Formula & Space group & Case & Functional & Calculated electronic band gap [eV] \\
\hline
BaSrNH & No. 8 & - & PBEsol & 1.81 \\
Cu$_2$Bi$_2$SnO$_4$SeS & No. 63 & - & r²SCAN+rVV10 & 0.00 \\
MgZrCoIn & F-43m & - & PBEsol+DMFT & 0.30 \\
TeP$_2$ & No. 164 & at 1 GPa & HSE06+D3(BJ) & 0.00 \\
LaPdIn$_2$Si & No. 107 & +5.4% shear strain between [001] and [100] & HSE06 & 0.00 \\
Ga$_3$B$_2$As$_4$Sb & No. 8 & - & GW (G0W0 from r²SCAN) & 1.24 \\
Heusler ScPt$_2$Al & - & - & HSE12s & 0.00 \\
Zr$_4$TiAl$_3$ & No. 69 & - & optPBE-vdW & 0.00 \\
PbZrSi$_2$O$_7$ & No. 5 & on the lattice of CaZrSi2O7 & GW (G0W0 from HSE06) & 6.00 \\
Ca$_2$H$_3$Br & No. 164 & +1.6% uniaxial strain along [0001] & HSE06 & 2.49 \\
Ag$_2$Hg$_2$TiS$_4$ & No. 121 & - & r²SCAN & 0.00 \\
CoPd$_2$CuSn$_4$ & No. 156 & on the lattice of CoAu2CuSn4 & HSE06 & 0.00 \\
Hf$_2$SnS$_4$Se$_2$ & No. 156 & +1.5% biaxial strain in the (0001) plane, other dimensions held & HSE06+D3(BJ) & 1.43 \\
C$_5$H$_3$I$_2$N & No. 42 & at 1 GPa & r²SCAN+D4 & 3.18 \\
Cd$_2$SnSiAs$_4$ & No. 39 & - & HSE06 & 0.39 \\
In$_2$SnTe & No. 122 & - & HSE06 & 0.25 \\
C$_4$H$_5$N$_3$O$_5$ & No. 2 & +0.75% biaxial strain in the (001) plane & DSH & 5.58 \\
Sc$_2$FeIn & No. 123 & - & HSE06 & 0.00 \\
BaCa$_2$NP & No. 123 & - & rSCAN & 0.00 \\
CdMg$_4$S$_3$Te$_2$ & No. 44 & - & TPSSh & 2.16 \\
NaB$_6$C & No. 38 & +3% biaxial strain in the (001) plane, other dimensions held & HSE06 & 2.35 \\
BaCdAsF & No. 129 & - & DD-RSH-CAM & 1.91 \\
AlAsSiS & No. 156 & -1% biaxial strain in the (0001) plane & RS-DDH & 2.03 \\
Ta$_3$MoN$_2$ & No. 164 & P-3m1 order with 12% unlike pairs & HSE06 & 0.00 \\
O'3-NaNiO$_2$ & - & -1.5% biaxial strain in the (001) plane & PBEsol & 0.00 \\
DyLi$_2$Pb & No. 225 & on the lattice of DyPd2Pb & HISS & 0.00 \\
PbMgAsO$_4$F & No. 15 & - & optB86b-vdW & 3.43 \\
HfAgCuAl & No. 216 & - & HSE06 & 0.00 \\
NaSrHfNbO$_6$ & No. 216 & +2% biaxial strain in the (001) plane & PBEsol & 2.37 \\
Ge$_2$H$_{12}$B$_2$N$_2$ & No. 14 & at 2 GPa & evGW0@PBEsol & 5.71 \\
Ag$_2$CdTiSSe$_3$ & No. 38 & - & HSE06 & 1.07 \\
PbZrO3 & Amm2 & +1.5% shear strain between [100] and [010] & r²SCAN & 3.11 \\